DFT results

Calculations on the point defect v_Sr (q = 0) (site 1 of 2) in SnCaSr2Te4 (space group P2/m, monoclinic) (32-atom cell, from the pure elements) with MACE-MPA-0 (machine-learned potential) yield a defect formation energy of 3.75 eV. With r2SCAN meta-GGA, we obtain for the point defect Mg_Te (q = 0) (site 4 of 6) in Zn2HgMg3Te6 (space group P3m1, trigonal) (36-atom cell, from the pure elements) (remark: doubtful) a defect formation energy of 5.62 eV. Calculations on the point defect C_Si (q = 0) (site 3 of 3) in ZrSi2C3 (space group Pmm2, orthorhombic) (24-atom cell, from the pure elements) with DFT (PBEsol) yield a defect formation energy of 4.78 eV. With DFT-LDA, we obtain for the point defect v_Pd (q = 0) in Pd2Ge (space group I4/mmm, tetragonal) (24-atom cell, Pd-rich) (remark: doubtful: it includes the strain energy of another functional's geometry) a defect formation energy of 1.69 eV. Calculations on the point defect v_Pb (q = 0) in PbLa2I2 (space group P-3m1, trigonal) (35-atom cell, from the pure elements) with MS1 (remark: doubtful: it includes the strain energy of another functional's geometry) yield a defect formation energy of 2.63 eV. Calculations on the point defect v_Pd (q = 0) (next to 3 Co and 9 Pd) in Pd3Co2 (space group R-3m, rhombohedral) (35-atom cell, Pd-rich) with DFT (PBEsol) yield a defect formation energy of 1.53 eV. With DFT (PBEsol), we obtain for the point defect Ta_Ca (q = 0) in calcium metatantalate (space group C2/m, monoclinic) (36-atom cell, from the pure elements) a defect formation energy of 5.50 eV. With r2SCAN meta-GGA, we obtain for a neutral O interstitial in Sr2MoAlO6 (space group Fm-3m) (40-atom cell, from the pure elements) a defect formation energy of 1.34 eV.